DFT results

According to LDA, NbAuB (P-62m) has a density of states within about 0.2 eV of the Fermi level of 0.712 states/eV per atom.

At the OFR2 level, tetragonal Hf5Cr (P4/mmm) shows a density of states within about 0.2 eV of the Fermi level of 1.289 states/eV per atom, a spin polarisation near the Fermi level of -22.89 % and a largest spin moment on one atom of 2.265 μB.

At the r²SCAN level, B2 YZn (Pm-3m) (at 0.5 GPa) shows a density of states within about 0.2 eV of the Fermi level of 0.918 states/eV per atom and a mean Fermi velocity of 3.750 10⁵ m/s.

According to rev-vdW-DF2, monoclinic ordered W0.5Mo0.5Ge2 (C2/m) has a density of states within about 0.2 eV of the Fermi level of 0.252 states/eV per atom.

At the HSE06 level, LaAsTe (P4/nmm) shows a density of states within about 0.2 eV of the Fermi level of 0.244 states/eV per atom.

According to HISS, hexagonal Sc2PBi (P6_3/mmc) (at 1 GPa) has a density of states within about 0.2 eV of the Fermi level of 0.189 states/eV per atom.

At the r²SCAN level, LaZnCu4 (F-43m) (on the lattice of LaAuCu4) shows a density of states within about 0.2 eV of the Fermi level of 0.469 states/eV per atom, a Drude plasma energy (mean over directions) of 4.335 eV and a resistivity times mean free path, ρλ (mean over directions) of 12.92 10⁻¹⁶ Ω m².

According to r²SCAN, MnFe2Si (Fm-3m) has a density of states within about 0.2 eV of the Fermi level of 0.915 states/eV per atom, a mean Fermi velocity of 1.543 10⁵ m/s, a spin polarisation near the Fermi level of 99.41 % and a largest spin moment on one atom of 2.881 μB.

According to HSE06, Sc2NiIn (P4/mmm) has a density of states within about 0.2 eV of the Fermi level of 0.350 states/eV per atom, a mean Fermi velocity of 6.691 10⁵ m/s, a shear modulus (Hill average) of 43.47 GPa, a Young's modulus (Hill average) of 111.7 GPa, an elastic constant C11 of 145.3 GPa and an elastic constant C12 of 55.51 GPa.

At the r²SCAN level, orthorhombic CuSn3O4 (Amm2) (on the lattice of CdSn3O4) shows a density of states within about 0.2 eV of the Fermi level of 0.252 states/eV per atom.

At the MS-B86bl level, tetragonal CaTlN (P4/nmm) shows a density of states within about 0.2 eV of the Fermi level of 0.140 states/eV per atom.

According to HSE06, cubic PdGa2 (Fm-3m) has a density of states within about 0.2 eV of the Fermi level of 0.316 states/eV per atom, a mean Fermi velocity of 13.02 10⁵ m/s, a shear modulus (Hill average) of 19.05 GPa, a Young's modulus (Hill average) of 53.90 GPa, an elastic constant C11 of 123.2 GPa and an elastic constant C12 of 95.97 GPa.

At the LDA level, hexagonal ordered W0.8Mo0.2N (P-6m2) shows a density of states within about 0.2 eV of the Fermi level of 0.540 states/eV per atom.

According to r²SCAN, orthorhombic ordered In0.5Ga0.5P0.5Sb0.5 (Pmn2_1) (on the lattice of InGaAsSb) has a density of states within about 0.2 eV of the Fermi level of 0.015 states/eV per atom.

At the WC level, tetragonal YCuAl5 (P4/mmm) shows a density of states within about 0.2 eV of the Fermi level of 0.325 states/eV per atom.

At the PBEsol level, orthorhombic ScWO4 (Cmmm) (on the lattice of DyWO4) (remark: doubtful) shows a density of states within about 0.2 eV of the Fermi level of 0.645 states/eV per atom.

According to MGGAC, trigonal CaLaZn2As2 (P-3m1) (remark: doubtful: the average over energy may be far from the value at the Fermi level itself, and can even change the other way) has a density of states within about 0.2 eV of the Fermi level of 0.470 states/eV per atom.

According to PBEsol+SOC, Ba2TiCuN (P4/mmm) has a density of states within about 0.2 eV of the Fermi level of 0.872 states/eV per atom.

At the r²SCAN level, VTiSiGe3 (C2) shows a density of states within about 0.2 eV of the Fermi level of 0.380 states/eV per atom, a Drude plasma energy (mean over directions) of 3.804 eV and a resistivity times mean free path, ρλ (mean over directions) of 19.07 10⁻¹⁶ Ω m².

At the LDA level, orthorhombic RuAl (Amm2) shows a density of states within about 0.2 eV of the Fermi level of 0.725 states/eV per atom.

At the TM level, Ti5CN4 (P-6m2) shows a density of states within about 0.2 eV of the Fermi level of 0.738 states/eV per atom, a spin polarisation near the Fermi level of 9.57 % and a largest spin moment on one atom of 0.385 μB.

At the r²SCAN-L level, orthorhombic ScIrGa2 (Cmcm) (at 6 GPa) shows a density of states within about 0.2 eV of the Fermi level of 0.574 states/eV per atom.

According to PBEsol, WTiCN (R3m) (at 7.5 GPa) has a density of states within about 0.2 eV of the Fermi level of 0.335 states/eV per atom and a mean Fermi velocity of 6.365 10⁵ m/s.

At the r²SCAN+D3(BJ)+SOC level, tetragonal La2TiNbGe2 (P-4m2) (-1% biaxial strain in the (001) plane) shows a density of states within about 0.2 eV of the Fermi level of 0.845 states/eV per atom, an energy relative to the unstrained cell of 1.911 meV/atom and a mean in-plane stress, positive in tension of -1.531 GPa.

At the r²SCAN+SOC level, orthorhombic Ta2TiWSi4 (Pmm2) shows a density of states within about 0.2 eV of the Fermi level of 0.398 states/eV per atom.

According to r²SCAN, orthorhombic Nb2CuSi2 (Immm) has a density of states within about 0.2 eV of the Fermi level of 0.424 states/eV per atom, a Drude plasma energy (mean over directions) of 4.259 eV and a resistivity times mean free path, ρλ (mean over directions) of 14.04 10⁻¹⁶ Ω m².

According to r²SCAN, orthorhombic ordered Sn0.25Si0.75 (Cmcm) (-2.25% biaxial strain in the (100) plane) has a density of states within about 0.2 eV of the Fermi level of 0.155 states/eV per atom and a mean in-plane stress, positive in tension of -2.837 GPa.

According to LDA, orthorhombic Y2Ni2Ga (Immm) (-0.75% biaxial strain in the (001) plane) has a density of states within about 0.2 eV of the Fermi level of 0.716 states/eV per atom, an energy relative to the unstrained cell of 1.140 meV/atom and a mean in-plane stress, positive in tension of -1.217 GPa.

At the r²SCAN level, hexagonal Zr6Si2P (P-62m) (on the lattice of Zr6Al2P) shows a density of states within about 0.2 eV of the Fermi level of 0.365 states/eV per atom.

According to HSE06, AgRu7 (P4/mmm) has a density of states within about 0.2 eV of the Fermi level of 0.796 states/eV per atom.

According to AM05, tetragonal CaSc2AlO (P4/mmm) has a density of states within about 0.2 eV of the Fermi level of 0.496 states/eV per atom.

At the rev-vdW-DF2 level, orthorhombic Si2CGe (Pmn2_1) (+2.4% uniaxial strain along [010]) shows a density of states within about 0.2 eV of the Fermi level of 0.170 states/eV per atom.